{"compound": "orthorhombic Rh₃CoRu₃Ti intermetallic", "space_group": "Pmm2, orthorhombic", "method": "PET-OMat-S (machine-learned potential)", "bulk modulus [GPa]": 230}
{"compound": "Sc2PdAg", "space_group": "P4/mmm", "method": "GGA-PBEsol", "bulk modulus [GPa]": 105}
{"compound": "tetragonal titanium vanadium carbide TiVC", "space_group": "I4₁md, tetragonal", "method": "PET-OMat-S (machine-learned potential)", "bulk modulus [GPa]": 160}
{"compound": "trigonal lanthanum platinum palladium silicide LaPt₂PdSi₂", "space_group": "P3̄m1, trigonal", "method": "PET-OMAD-S (machine-learned potential)", "bulk modulus [GPa]": 142}
{"compound": "Sn4SeSTe2", "space_group": "Pm", "method": "PET-MAD-S 1.6 (machine-learned potential)", "bulk modulus [GPa]": 22}
{"compound": "monoclinic Al₄Si₄Te₃Se", "space_group": "Pm, monoclinic", "method": "rev-vdW-DF2", "bulk modulus [GPa]": 33}
{"compound": "CsK2OCl", "space_group": "P4/mbm", "method": "GGA-PBEsol", "bulk modulus [GPa]": 19}
{"compound": "monoclinic LaInZnTe₂Se", "space_group": "Pm, monoclinic", "method": "GGA-PBEsol", "bulk modulus [GPa]": 23}